At the r²SCAN+D4 level, AuBiBr$_6$ [C2/c] shows a net magnetic moment μ of 0.00 Bohr magnetons per atom.
At the r²SCAN+rVV10 level, KTa3S6 [R32] shows a net magnetic moment μ of 0.00 Bohr magnetons per atom.
At the r²SCAN level, In$_2$Y [P6$_3$/mmc] shows a heat of formation of -0.54 eV atom⁻¹.
At the Boltzmann equation in r²SCAN level, Cs2SnTe5 [I4/mcm] (temperature: 300) shows an average lattice thermal conductivity at 300 K from the Boltzmann transport equation with r2SCAN of 0.44 W/(m K).
At the r²SCAN level, Os$_2$PrSi$_2$ [I4/mmm] shows a mass density of 10.92 g cm⁻³, a decomposition energy (negative if stable) of -94 meV atom⁻¹ and a DOS at the Fermi level of 0.45 per eV per atom.
According to r²SCAN+rVV10, NbSe$_2$Cl$_2$ [C2/m] has a calculated Kane parameter E$_p$ for the transition across the lowest direct bandgap of 0.05 eV.
According to r²SCAN, GaAuCa [Pnma] has a flat-surface solar absorptance of 40 %, a localised surface plasmon Q factor (−ε$_1$/ε$_2$) for 633 nm light of 0.00, a reflectivity R(λ = 633 nm) of 49 % and a visible light transmittance of a 10 nm thick film of 26 %.
According to r²SCAN, TiLuO$_3$Cl [C2/m] has a frequency of the highest optical mode at q = 0 neglecting LO–TO splitting of 763 1/cm, a wavenumber of the most intense Raman band in the 120–400 cm⁻¹ region of 134 1/cm, a Raman scattering efficiency of the strongest peak in the 120–400 cm⁻¹ range of 669.0 10⁻⁹ per cm and steradian, a combined scattering efficiency of all Raman peaks from 120 to 400 cm⁻¹ (longitudinal optical phonons omitted) of 1413.7 10⁻⁹ per cm and steradian and a Raman peak area ratio A(strongest, 120–400 cm⁻¹)/A(total above 50 cm⁻¹) for non-LO modes of 34 %.
At the r²SCAN level, Mn$_2$SeS [R$\bar{3}$m] shows a hole effective mass in the heaviest direction of 0.79 m_0, an energy separation between the highest and second-highest valence bands at the VBM k-point of 0.00 eV, a smallest splitting between the lowest and next conduction bands near the conduction band minimum of 0.60 eV and a smallest energy separation to the next band among states near the valence band maximum of 0.00 eV.
According to HSE06, ScLuK$_2$S$_4$ [P2/m] has a net magnetic moment μ of 0.00 Bohr magnetons per atom.
According to HSE06 with spin-orbit coupling where it matters, petedunnite (ZnCaSi$_2$O$_6$) [C2/c] (carriers: electrons) has a conduction-band effective mass of 0.42 m_0.
At the HSE06 level, SnGa$_2$ZnP$_4$ [Pm] shows a net magnetic moment μ of 0.00 Bohr magnetons per atom.